rev-vdW-DF2 in Quantum ESPRESSO on VASP's geometries gives a parallel bilayer of boron phosphide on WS2 midway between AbA Bc and AbA Ca stacking (atomic planes listed from the bottom, A/B/C for anions, layers strained to share one in-plane unit cell) (remark: not checked against measurements; sensitive to the choice of valence shells) an energy relative to AbA Bc stacking of 27.26 meV per unit cell.